Relaxed structures from a DFT study of the aqueous cleavage of the Si-Sb bond of SiH2(OH)-SbH2 (a cluster model of antimony-doped silicon) by water (helped by H3PO4); 3 further explicit waters

They can include metastable forms and fragments. Learned potentials proposed many of the starting structures.

The reactants' complex (16 H, 9 O, 1 P, 1 Sb and 1 Si atoms, singlet), relaxed in B3LYP-D4 in a continuum of water:
28
pbc="F F F"
O -1.265 0.907 1.443
Si -2.705 0.066 1.499
Sb -2.706 -1.914 -0.186
O 1.058 -0.426 1.796
O 1.98 -2.105 -1.458
P 1.814 -0.56 -1.664
O 2.361 0.186 -0.377
O 0.251 -0.35 -1.674
O 2.531 -0.088 -2.867
O 0.848 -2.951 0.71
O 1.915 3.004 -0.447
O -0.543 2.018 -0.892
H -1.048 1.378 0.594
H -2.796 -0.461 2.884
H -3.836 1.005 1.267
H -3.047 -0.856 -1.495
H -4.381 -2.165 0.116
H 1.467 -0.226 2.652
H 0.204 0.08 1.763
H 1.524 -2.485 -0.625
H 2.362 3.445 -1.185
H -0.078 0.576 -1.448
H -0.093 -3.112 0.524
H 0.862 -2.112 1.228
H 2.275 2.093 -0.438
H 1.89 -0.035 0.494
H -1.146 2.555 -1.428
H 0.301 2.535 -0.786

The products' complex (16 H, 9 O, 1 P, 1 Sb and 1 Si atoms, singlet), relaxed in B3LYP-D4 in a continuum of water:
28
pbc="F F F"
O -1.31 -1.043 -1.895
Si -0.098 -0.567 -2.897
Sb 1.967 2.556 -0.171
O -1.59 2.315 1.536
O 1.373 -1.014 0.624
P -0.028 -1.054 1.354
O -0.455 -2.553 1.506
O -1.04 -0.219 0.63
O 0.258 -0.641 2.823
O 1.324 -0.671 -2.032
O 0.468 1.857 3.24
O -1.242 -3.579 -0.736
H -1.327 -0.646 -0.979
H -0.092 -1.531 -4.014
H -0.254 0.827 -3.367
H 2.886 1.775 -1.4
H 2.175 4.081 -0.94
H -2.462 2.307 1.961
H -1.478 1.409 1.159
H 1.344 -0.905 -0.369
H 1.257 2.189 2.78
H 0.504 2.278 -1.02
H 1.982 0.037 -2.146
H -0.781 -2.995 0.644
H -0.293 2.163 2.677
H 0.388 0.372 3.001
H -2.122 -3.985 -0.691
H -1.357 -2.764 -1.278

An intermediate (16 H, 9 O, 1 P, 1 Sb and 1 Si atoms, singlet), relaxed in B3LYP-D4 in a continuum of water:
28
pbc="F F F"
O 1.571 0.866 0.292
Si 1.605 2.216 1.241
Sb 1.967 -2.04 2.127
O 0.796 -2.703 -1.579
O -1.12 -1.037 -1.578
P -0.888 0.393 -2.177
O 0.633 0.726 -2.1
O -1.812 1.369 -1.534
O -1.063 0.325 -3.748
O -2.052 1.369 1.015
O -1.756 -1.14 1.186
O 0.152 2.409 2.038
H 1.639 -0.042 0.749
H 1.742 3.348 0.311
H 2.675 2.13 2.254
H 0.348 -2.228 2.718
H 1.704 -3.328 0.997
H 1.151 -2.679 -0.664
H 1.534 -2.416 -2.141
H -0.335 -1.708 -1.64
H 1.019 0.775 -1.159
H -1.974 1.445 -0.005
H -1.942 0.349 1.193
H -1.977 0.189 -4.054
H -0.918 -1.389 1.627
H -1.575 -1.263 0.23
H -1.241 1.815 1.408
H 0.117 2.247 2.995
